DFT results

LAK on r²SCAN geometries predicts that Te-doped Si (Fd-3m, 9.2×10²⁰ cm⁻³, 1.85 at.% substitutional Te) (periodic dopants in charge state q = 0, undoped lattice parameters from r2SCAN, w/o SOC) (remark: not checked against measurements) has a Fermi level above the conduction band edge of 0.341 eV.
r²SCAN predicts that Sb-doped SiGe (F-43m, 2.2×10²⁰ cm⁻³, 0.926% of Si sites substituted) (ordered alloy, periodic dopants in charge state q = 0, undoped lattice parameters from r2SCAN, w/o SOC) (remark: not checked against measurements) has a Fermi level above the conduction band edge (undoped host with as many electrons in jellium) of 0.105 eV.
LAK on r²SCAN geometries gives heavily doped InGaZnO₄ (R3m) in which 1.4×10²¹ germanium atoms per cm³ replace 11.1% of the gallium atoms (periodically doped crystal, Ga and Zn segregated by layer, neutral dopants, cell held at the pristine r2SCAN size and shape, no spin-orbit interaction) (remark: not checked against measurements) a Fermi level above the conduction band edge of 1.310 eV.
TASK on r²SCAN geometries gives ZnO (P63mc) with H on 6.25% of the O sites (2.6×10²¹ cm⁻³) (periodic array of neutral dopants, at the undoped r2SCAN lattice, site symmetry 3m, no spin-orbit coupling) (remark: not checked against measurements; another form is close in energy, and other methods may prefer it) a Fermi level above the conduction band edge (undoped host with as many electrons in rigid bands) of 1.711 eV and a density of states at the Fermi level (undoped host with as many electrons in rigid bands) of 3.2e+21 per eV per cm³.
HSE06 on r²SCAN geometries gives heavily doped InGaZnO₄ (R3m) in which 1.4×10²¹ zirconium atoms per cm³ replace 11.1% of the zinc atoms (periodically doped crystal, Ga and Zn segregated by layer, neutral dopants, cell held at the pristine r2SCAN size and shape, no spin-orbit interaction) (remark: not checked against measurements) a Fermi level above the conduction band edge of 1.939 eV.
HSE06 on r²SCAN geometries predicts that P63mc ZnO containing 1.2×10²¹ cm⁻³ of Lu_Zn substitutional defects (2.78% of Zn sites) (periodic dopants in charge state q = 0, undoped lattice parameters from r2SCAN, w/o SOC) (remark: not checked against measurements) has a Fermi level above the conduction band edge (undoped host with as many electrons in rigid bands) of 1.175 eV and a density of states at the Fermi level (undoped host with as many electrons in rigid bands) of 1.9e+21 per eV per cm³.
HSE06 on r²SCAN geometries gives heavily doped InGaZnO₄ (R3m) in which 3.1×10²¹ zirconium atoms per cm³ replace 25% of the gallium atoms (periodically doped crystal, Ga and Zn segregated by layer, neutral dopants, cell held at the pristine r2SCAN size and shape, no spin-orbit interaction) (remark: not checked against measurements) a Fermi level above the conduction band edge (undoped host with as many electrons in rigid bands) of 2.006 eV and a density of states at the Fermi level (undoped host with as many electrons in rigid bands) of 3.2e+21 per eV per cm³.
TASK on r²SCAN geometries gives Sb-doped 4H-SiC (P6₃mc, 1.3×10²¹ cm⁻³, 2.78% of C sites substituted) (uncharged dopants in a regular array, each on a hexagonal site next to 4 silicon atoms, r2SCAN lattice as before doping, 3m symmetry at the dopant, SOC ignored) (remark: not checked against measurements; another form is close in energy, and other methods may prefer it) a Fermi level above the conduction band edge (undoped host with as many electrons in jellium) of 0.433 eV.
r²SCAN gives cubic In₂O₃ (space group Ia-3) in which F replaces 2.08% of the O atoms (9.5×10²⁰ cm⁻³) (periodic dopants in charge state q = 0, undoped lattice parameters from r2SCAN, w/o SOC) (remark: not checked against measurements) a Fermi level above the conduction band edge (undoped host with as many electrons in rigid bands) of 1.207 eV and a density of states at the Fermi level (undoped host with as many electrons in rigid bands) of 1.6e+21 per eV per cm³.
TASK on r²SCAN geometries gives ZnO (P63mc) with Zr on 1.39% of the Zn sites (5.9×10²⁰ cm⁻³) (periodic array of neutral dopants, at the undoped r2SCAN lattice, no spin-orbit coupling) (remark: not checked against measurements) a Fermi level above the conduction band edge of 1.135 eV.
LAK on r²SCAN geometries gives As-substituted 3C-SiC (F-43m) at a doping level of 3.0×10²¹ atoms/cm³ (6.25% of Si lattice positions) (periodic dopants in charge state q = 0, undoped lattice parameters from r2SCAN, w/o SOC) (remark: not checked against measurements) a Fermi level above the conduction band edge (undoped host with as many electrons in rigid bands) of 0.940 eV and a density of states at the Fermi level (undoped host with as many electrons in rigid bands) of 5.6e+21 per eV per cm³.
r²SCAN predicts that 4.5×10²⁰ cm⁻³ P-doped SiC (polytype 3C, F-43m, Si-site dopant fraction 0.926%) (periodic dopants in charge state q = 0, undoped lattice parameters from r2SCAN, w/o SOC) (remark: not checked against measurements) has a Fermi level above the conduction band edge of 0.299 eV.
LAK on r²SCAN geometries predicts that Si-doped InAs (F-43m, 5.6×10²⁰ cm⁻³, 3.12% of In sites substituted) (without spin-orbit coupling, r2SCAN+rVV10 cell size and shape kept as before doping, periodically spaced neutral dopants) (remark: not checked against measurements; the Fermi level is uncertain; the sampled k-points may miss some valleys) has a Fermi level above the conduction band edge of 1.185 eV.
LAK on r²SCAN geometries predicts that Bi-doped Si (Fd-3m, 9.2×10²⁰ cm⁻³, 1.85 at.% substitutional Bi) (periodic dopants in charge state q = 0, undoped lattice parameters from r2SCAN, w/o SOC) (remark: not checked against measurements) has a Fermi level above the conduction band edge of 0.254 eV.
r²SCAN predicts that P-doped SiGe (F-43m, 2.2×10²⁰ cm⁻³, 0.926% of Ge sites substituted) (ordered alloy, periodic dopants in charge state q = 0, undoped lattice parameters from r2SCAN, w/o SOC) (remark: not checked against measurements) has a Fermi level above the conduction band edge of 0.102 eV.
LAK on r²SCAN geometries predicts that the β polymorph of Ga₂O₃ (C2/m) with 9.5×10²⁰ hydrogen atoms per cm³ in place of 1.67% of its oxygen atoms (ordered neutral dopants, 3 Ga neighbors (1 tetrahedral), undoped-host lattice (r2SCAN), site sym. m, w/o SOC) (remark: not checked against measurements; another form is close in energy, and other methods may prefer it) has a Fermi level above the conduction band edge (undoped host with as many electrons in rigid bands) of 1.024 eV and a density of states at the Fermi level (undoped host with as many electrons in rigid bands) of 1.7e+21 per eV per cm³.